First-principles data

r²SCAN gives an O atom (neighbours Zn at 1.96 Å (which has 4 O), Zn at 1.98 Å (4 O), In at 2.08 Å (5 O), In at 2.51 Å (6 O)) in amorphous phase of In-Ga-Zn-O with 2:1:3 cation stoichiometry (defect-free, melt-quenched sample 2) (remark: not checked against measurements; a learned potential made the glass) an initial-state O 1s binding-energy shift (relative to its element's mean in the defect-free film) of -0.06 eV.
PBE0-D3(BJ) on r2SCAN+rVV10 geometries predicts that the reaction La-O + HF → La-F + H-O of one molecule with one La-O bond in LaAlO<sub>3</sub> glass (at a representative 2.59 Å La–O bond, with the attacked La coordinated by 7 O, and the leaving O by 1 Al and 3 La at 92°, 99° and 102° to that bond) (remark: a learned potential made the glass; the molecule falls apart with no barrier) has a calculated gap of the cell at Γ (in the product) of 6.07 eV.
transition-state theory on rev-vdW-DF2//r2SCAN+rVV10 gives the reaction [C5H9O2]* + Mo(CO)6 → [C5H9O2]Mo(CO)5* + CO at a full inhibitor layer of pivalic acid (bound by tBuCOOH + OH* → C5H9O2* + H2O; 2.8 per nm²), less one molecule per cell, on amorphous SiO2 with 4.1 OH per nm² (1.45 nm² cell, gas at 10 Pa) (remark: not checked against measurements; an unconfirmed saddle; one patch of a glass that a learned potential made; the slab has a lower form; with estimated vibrations) a Arrhenius activation energy of the reaction from the adsorbed state (250 °C) of 1.33 eV, a log10 of the rate constant of the reaction from the adsorbed state in s⁻¹ (250 °C) of -0.1, a log10 of the reverse rate constant in s⁻¹ (250 °C) of 9.2 and a log10 of the reaction probability per collision (250 °C) of -12.1.
r2SCAN + Landauer transport gives Si at a symmetric tilt GB (Σ11, GB plane (332), rotation axis [1-10]) in Mo (bcc) (substitutional at Mo site, 4.3 solute atoms/nm²) (remark: this method missed its lab check on pure metals' clean boundaries; the solute changed the boundary's structure; may not be converged) a specific resistance added to the clean boundary's of 0.097 fΩ m², a specific resistance of 1.01 fΩ m², a mean electron reflection probability of 54.9 % and a Landauer conductance per area of 0.5431 ×10¹⁵ S/m².